Formula  Case  Method  Remark  Result
orthorhombic Hf0.5Zr0.5O2(100) film on an amorphous SiO2 substrate  O atom (bonded to 2 Si at 1.69 to 1.73 Å, 1 Zr at 2.47 Å and 1 Hf at 2.82 Å; 2.5 Å from the defect's centre; 0.3 Å into the amorphous SiO2 from the interface) at an O vacancy (charge +2; 0.4 Å into the orthorhombic Hf0.5Zr0.5O2 from the interface) in a stack  HSE06 ΔSCF  atoms' shifts narrowly missed their lab check; one small model of the interface; the alloy is an ordered stand-in; includes this model's interface dipole  O 1s XPS shift relative to the mean line of pristine orthorhombic Hf0.5Zr0.5O2 2.93 eV
gaseous AsH2(SMe)  name: (methanethiolato)arsine  binary-encounter-Bethe (BEB) theory on G0W0 levels//ωB97X-D3(BJ)  not checked against measurements  total electron-impact ionization cross section at 70 eV 12.2 Å²; total electron-impact ionization cross section at 100 eV 11.4 Å²; total electron-impact ionization cross section at 200 eV 8.47 Å²; total electron-impact ionization cross section at 500 eV 4.73 Å²; total electron-impact ionization cross section at 1000 eV 2.80 Å²